pyridine adsorbed on TiN(111), with a full layer of O in the places of the next N, 1.08 intact molecules per nm² / vdW-DF2 (remark: an idealized termination; a bond of the surface opens) / d_min(N_ads-Ti_surf): 2.12 Å